DFT results

Pb2CdSnSe2S2 in Pm, +1.6% biaxial strain in the (100) plane by DFT (r2SCAN) → length of lattice vector a 7.186 angstrom, unit cell dimension b 4.251 angstrom, lattice parameter c 20.69 angstrom, calculated density 6.838 g cm⁻³, average nearest-neighbor distance 2.839 angstrom, shortest Pb–neighbor distance in the first coordination shell 2.893 angstrom
NbCu2CoAl2 in Pmma, -2% uniaxial strain along [010] by PET-MAD-S 1.6 (machine-learned potential) → strain energy 2.247 meV atom⁻¹, stress along the uniaxial loading direction (positive for tension) -2.844 GPa
Pb$_5$SSe$_2$Te$_2$ in R3m by MACE-MPA-0 (machine-learned potential) → bulk modulus K 42 GPa
KPb$_3$ in R$\bar{3}$m by rSCAN (remark: doubtful) → DOS within ~0.4 eV of E$_F$ 0.491 states/eV per atom